Calculated properties

compound  symmetry  system  theory  result
CuAu-I Ga₀.₅Al₀.₅As  -  under uniaxial strain of -2.4% in the [001] direction  SevenNet-l3i5 (machine-learned potential)  total energy per atom referenced to zero strain 2.191 meV per atom; σ_uniaxial (tensile > 0) -1.189 GPa
berndtite (SnS₂)  P3̄m1  -2% (0001) biaxial strain  PBE+D3  total energy per atom referenced to zero strain 8.642 meV per atom; mean in-plane stress σ∥ (positive = tensile) -3.066 GPa
body-centered cubic K  -  -0.8% (110) biaxial strain  MACE-MPA-0 (machine-learned potential)  total energy per atom referenced to zero strain 0.182 meV per atom; mean in-plane stress σ∥ (positive = tensile) -0.049 GPa
zinc-blende ZnS  F4̄3m  +1.6% (001) biaxial strain  Stillinger-Weber (force field)  total energy per atom referenced to zero strain 2.569 meV per atom; mean in-plane stress σ∥ (positive = tensile) 1.302 GPa
AlGaBAs₃  P3m1  ε_biax = +3% in the (112̄0) plane, all other strains zero  WC  total energy per atom referenced to zero strain 21.59 meV per atom; mean in-plane stress σ∥ (positive = tensile) 5.485 GPa
B2 AuMg  -  under uniaxial strain of -0.8% in the [001] direction  EAM (force field)  total energy per atom referenced to zero strain -0.098 meV per atom; σ_uniaxial (tensile > 0) 0.198 GPa
ZnSiN₂  R3m  +3% (112̄0) biaxial strain  PET-OMAD-S (machine-learned potential)  total energy per atom referenced to zero strain 20.95 meV per atom; mean in-plane stress σ∥ (positive = tensile) 10.11 GPa
zinc-blende CdS  -  +2.4% (001) biaxial strain  PET-OMAD-S (machine-learned potential)  total energy per atom referenced to zero strain 3.825 meV per atom; mean in-plane stress σ∥ (positive = tensile) 1.053 GPa
zinc-blende Si₀.₅Ge₀.₅  -  -1% (001) biaxial strain  PET-OMat-S (machine-learned potential)  total energy per atom referenced to zero strain 2.106 meV per atom; mean in-plane stress σ∥ (positive = tensile) -1.489 GPa
fluorite-type LaH2  Fm-3m  -1% biaxial strain in the (001) plane  PET-MAD-S 1.6 (machine-learned potential)  total energy per atom referenced to zero strain 0.933 meV per atom; mean in-plane stress σ∥ (positive = tensile) -0.938 GPa
ordered Sn₀.₂₅Si₀.₇₅  P3m1  -2.4% (0001) biaxial strain  RPBE  total energy per atom referenced to zero strain 14.28 meV per atom; mean in-plane stress σ∥ (positive = tensile) -4.062 GPa
ordered Cd₀.₅Zn₀.₅Se  P4̄m2  under uniaxial strain of -2% in the [001] direction  PET-OMAD-S (machine-learned potential)  total energy per atom referenced to zero strain 1.103 meV per atom; σ_uniaxial (tensile > 0) -0.686 GPa